- SnBi2SrS6 (R3, #146), (10-11) surface, terminated by a half-occupied layer of S over Sn, from the bulk band edges: r2SCAN+rVV10 valence band maximum below the vacuum level 6.1 eV
- β-Ga2O3, defect pair of a Ge-on-Ga substitution and a Ga monovacancy: r2SCAN metastable acceptor level (−/0) above Ev 0.79 eV, metastable double acceptor level (2−/−) above Ev 0.73 eV
- ZnBeGe2As4 (I-42m, #121), Al-on-Zn substitution, in the growth limit that most favours this defect: r2SCAN with HSE06 band edges formation energy in the +1 charge state with the Fermi level at the valence band maximum -0.21 eV, formation energy in the 0 charge state with the Fermi level at the valence band maximum 0.24 eV
- V3S (I-42m, #121), (101) surface, terminated by 2 S over V: r2SCAN vacuum work function 4.0 eV
- α′-Ag3In (Pm-3m), (100) surface, ending in AgIn over 2 Ag: r2SCAN vacuum work function 4.2 eV
- Ba2OTe (P4/nmm), (001) surface, ending in Ba over Te, from the bulk band edges: HSE06 valence band maximum below the vacuum level 4.4 eV
- CuBi2KS4 (Cmc2_1, #36), K antisite on the Bi site, crystallographic site 4a located at 0, 0.38, 0.83: r2SCAN with HSE06 band edges (remark: further charges may be stable) emission bandwidth at room temperature for electron capture by a center of charge -1 0.33 eV
- LiHF2 (R-3m, #166), (11-20) surface, terminated by LiHF2 over LiHF2: r2SCAN surface formation energy 0.4 J m⁻²
- ZrSrN2 (R-3m, #166), (10-17) surface, terminated by a half-occupied layer of Sr over N, from the bulk band edges: HSE06 valence band maximum below the vacuum level 2.7 eV
- BaCsB3O6 (P321, #150), B monovacancy, Wyckoff position 6g (0.2, 0.58, 0.71): r2SCAN with HSE06 band edges triple acceptor level (3−/2−) above Ev 4.44 eV, triple acceptor level (3−/2−) below Ec 1.23 eV
- alpha-Al2O3 (R-3c, #167), defect pair of a C-on-Al substitution and a La-on-Al substitution: r2SCAN (remark: C_Al–La_Al(-3) has rearranged away from the named sites; C_Al–La_Al(-4) has rearranged away from the named sites; the host may rearrange around C_Al–La_Al(-4); C_Al–La_Al(-4) may not be converged) transition level (4−/3−) above Ev 5.72 eV
- ordered Mg0.25Cd0.75O (P-43m, #215), Mg antisite on the Cd site: r2SCAN with HSE06 band edges donor level (0/+) above Ev 0.07 eV, donor level (0/+) below Ec 1.76 eV